Simulation summary

hawleyite (CdS) | PBE | calculated band gap 1.13 eV [experimental value: band gap = 2.4 eV (sphalerite)]
IrPtCu₂Al₈ in C222, Sn-for-Al substitution (Sn_Al) (next to 11 Al, 2 Cu and 2 Ir), 1 out of 24 | PBE | density of states within about 0.4 eV of the Fermi level 0.398 states/eV per atom
BaSiN₂ in P2₁/c, C-for-N substitution (C_N) (4-fold site), 1 out of 16 | RPBE | net spin moment of the cell 1 μB | largest spin moment on one atom 0.484 μB
In₂BAlN₄(100) surface in I-4, thickness t = 11.4 Å | PET-MAD-S 1.6+D3(BJ) (machine-learned potential) | surface energy 2.84 J/m2
SrAlGe(11-20) surface in P-6m2, thickness t = 6.5 Å | PBE | work function 3.55 eV
GeSiO₄(110) surface in C222₁, thickness t = 10.2 Å | PET-OMat-S (machine-learned potential) | surface energy 1.07 J/m2
InGaP₂ in P3m1 | rSCAN | calculated band gap 1.22 eV [experimental value: Ga0.5In0.5P (alloy, F-43m): band gap = 1.85 eV (direct)]
BaAl₂P₂ in P6₃/mmc, Se-for-P substitution (Se_P), 1 out of 12 | PBE (remark: doubtful) | density of states within about 0.4 eV of the Fermi level 0.135 states/eV per atom
NaLaO₂(110) surface in I4₁/amd, thickness t = 8.5 Å | HSEsol | electron affinity 1.46 eV
PbS in I4/mmm, neutral vacancy on the Pb sublattice (V_Pb), in-plane strain: +2.25% biaxial, plane: (001), cell size: 32 atoms, μ_Pb at the Pb-rich limit | optB86b-vdW (remark: doubtful: it includes the strain energy of another functional's geometry) | formation energy 2.95 eV
ZrSnS₄ in Imma | HSE06@PBE (remark: doubtful: the step to a band edge, which was taken from another method's bands, may not hold here) | calculated band gap 1.15 eV
In₃P₂As(100) surface in Imm2, thickness t = 4.2 Å | PET-OMat-S (machine-learned potential) | surface energy 0.43 J/m2